Simulation summary

We ran rev-vdW-DF2 on ZnI on Mo(110) (remark: this method missed its lab check; a bond is so stretched that an adsorbate may be little more than its pieces) and found that its energy of formation from Zn(s), HI(g) and H₂(g) is -2.78 eV. When the surface reaction CHCHCHCHCCHC* + O* ⟶ CCHCHCHCCHC* + OH* on the Ru(101̄1) slab is calculated with RPBE//rev-vdW-DF2 (remark: not checked against measurements), the reaction energy at infinite separation of the adsorbed species is -0.08 eV.